{"formula": "[Ga(C2H8N2)(H2O)4]3+ (solvent: water)", "case": "octahedral, singlet, ligand bound by 2 amine N; ligand, in any protonation state: ethylenediamine", "xc": "B3LYP-D4/C-PCM with no outer waters", "bond length from Ga to the ligand's amine N [Å]": 2.038, "shortest bond length from Ga to water [Å]": 2.030, "longest bond length from Ga to water [Å]": 2.046}